Simulation summary

CoCuGeSi [Pmn2_1, No. 31]
functional: LDA
average DOS within approximately ±0.2 eV of the Fermi level: 0.369 states/eV per atom

Fe2Co5, (100)-oriented film, about 8 Å thick ({310} on the underlying cubic axes)
functional: PW91
average DOS within approximately ±0.2 eV of the Fermi level: 1.268 states/eV per atom
spin polarisation near the Fermi level: -72.42 %
largest single-site spin moment (m_max): 2.870 μB

Y3Sc2InN6, (010)-oriented film, about 7 Å thick ({110} on the underlying tetragonal axes)
functional: PBEsol
electron affinity χ: 2.65 eV

Ga2Al4SbPAs4 [C222, No. 21]
functional: GFN1-xTB (tight binding)
bulk elastic modulus: 65 GPa

rock-salt aluminum nitride, magnesium-for-aluminum substitution, 1 in 27
functional: PBEsol
remark: doubtful: the moment doesn't fit the electron count, so bands are partly filled on this k-mesh
total spin moment per cell: 0.612 μB
largest single-site spin moment (m_max): 0.022 μB

rock-salt lead selenide [Fm-3m, No. 225], (001) facet, 15.5 Å film
functional: PBE
E_surf: 0.18 J m⁻²

ScGe2SbTe5 [P3m1, No. 156], gallium-for-germanium substitution (site 2 of 2), 1 in 8
functional: MACE-MPA-0 (machine-learned potential)
remark: doubtful: it includes the strain energy of another functional's geometry
substitutional energy: -0.31 eV

LaRhSi3 [I4mm, No. 107], (100) facet, 8.6 Å film
functional: r2SCAN+rVV10
remark: doubtful: it includes the strain energy of another functional's geometry
E_surf: 1.43 J m⁻²